Simulation summary

We ran r2SCAN on r2SCAN+rVV10 geometries on a free-standing (110) slab of monoclinic (P21/c) Hf$_{0.5}$Zr$_{0.5}$O$_2$ with 5 cation layers (alternating Hf/Zr atomic layers, clean surfaces) (remark: not checked against measurements) and found that its surface formation energy (mean of both faces) is 1.77 J/m^2, its ΔE vs. bulk monoclinic (P21/c) is 842.8 meV per cation, its E(parent bulk) − E(monoclinic P21/c bulk) is 0.3 meV per cation and its absolute electrostatic potential energy difference between the vacuum regions on either side of the slab is 0.10 eV.
When a free-standing ($\bar{1}$01) slab of monoclinic (P21/c) HfO$_2$ with 8 cation layers (1 O replaced by 2 F apiece on each surface per 35 Å² cell) is calculated with r2SCAN+rVV10 (remark: not checked against measurements), the surface formation energy (mean of both faces, relative to the crystal and free HF and H2O at 0 K) is 0.52 J/m^2, the total energy referenced to the monoclinic (P21/c) bulk crystal and isolated HF and H$_2$O at T = 0 K is 140.3 meV per cation, the reaction energy relative to the bare film per O replaced by 2 F, consuming HF and releasing H$_2$O (negative if favorable) is -2.883 eV, the absolute electrostatic potential energy difference between the vacuum regions on either side of the slab is 0.00 eV and the Δ(E$_{vac}$ − E$_{VBM}$) relative to the bare film (bulk VBM, mean of the two faces) is 1.68 eV.
When a freestanding ZrO$_2$ membrane with (001) faces and 6 cation layers, derived from the tetragonal P42/nmc polymorph (Miller indices referred to a 3.6 × 3.6 × 5.2 Å cell, 2 HCl adsorbed per 26 Å² surface cell on each side) is calculated with one-shot HSE06 on r2SCAN+rVV10 orbitals and geometries (remark: not checked against measurements), the surface formation energy (mean of both faces, relative to the crystal and free HCl at 0 K) is -0.08 J/m^2, the E$_{form}$ from bulk monoclinic P21/c and free molecular HCl at 0 K is 74.2 meV per cation, the E(parent bulk) − E(monoclinic P21/c bulk) is 96.6 meV per cation and the adsorption energy per HCl relative to the bare film (negative if favorable) is -1.091 eV.
When a free-standing (100)-cut slab of Pbca TiO$_2$ (brookite) containing 8 layers of metal atoms (pristine surface, indexed using lattice parameters 9.2, 5.4 and 5.1 Å) is calculated with r2SCAN+rVV10 (remark: not checked against measurements), the surface formation energy (mean of both faces) is 1.37 J/m^2 and the absolute electrostatic potential energy difference between the vacuum regions on either side of the slab is 0.02 eV.
We ran optB88-vdW//rev-vdW-DF2 on the (10-11) surface of VSi2 (P6222) (outer planes as cut: Si/VSi/V/VSi at depths of 0.0/0.5/1.1/1.7 Å) (remark: not checked against measurements) and found that its surface formation energy (at mid-range chemical potentials) is 2.19 J/m^2.